First-principles data

Calculations on a Zn atom (bonded to 4 O; 3.64 Å from the defect) at an O vacancy (charge +2; the missing O was bonded to 2 In, 1 Ga and 1 Zn; nearest metals In at 2.0 Å, Ga at 2.1 Å, In at 2.6 Å, Zn at 2.8 Å and Zn at 3.2 Å) in amorphous phase of In-Ga-Zn-O with 3:1:2 cation stoichiometry with r²SCAN (remark: such values missed their lab check; a learned potential made the glass; includes a lasting rearrangement of the glass; the sign means little, as η is near 1) yield a quadrupole coupling C_Q of ⁶⁷Zn of 26.9 MHz and a field-gradient asymmetry η of 0.99.
Calculations on a Zn atom (bonded to 5 O; to 4 O without the defect; 3.43 Å from the defect) at an O vacancy with one H 2.2 Å away (charge -1; as H on metal; the missing O was bonded to 1 In and 2 Ga; the metals nearest to the vacant site are Ga at 1.0 Å, Ga at 1.8 Å, In at 2.7 Å, In at 3.0 Å and Zn at 3.4 Å) in amorphous phase of In-Ga-Zn-O with 2:1:1 cation stoichiometry with r²SCAN (remark: such values missed their lab check; a learned potential made the glass; metals trap two of the electrons, and in HSE06 such forms are almost never as stable as charge +1) yield a quadrupole coupling C_Q of ⁶⁷Zn of -28.6 MHz and a field-gradient asymmetry η of 0.89.